Within r2SCAN+rVV10, HfMnSi in P6₃/mmc, #194 (remark: doubtful: it includes the strain energy of another functional's geometry) is found to have a formation energy of -0.30 eV per atom. InGaAsSb in R3m, #160 was studied in SCAN, where its calculated band gap equals 0.00 eV. Within DFT-PBE, LaYAl2O6 in Imm2 (remark: doubtful: it includes the strain energy of another functional's geometry) is found to have a formation energy of -3.30 eV per atom. PbCaRu2O6 in I-42m was studied in DFT-PBEsol, where its density of states within about 0.2 eV of the Fermi level equals 0.659 states/eV per atom, its spin polarisation near the Fermi level equals -31.90 % and its largest spin moment on one atom equals 0.978 μB.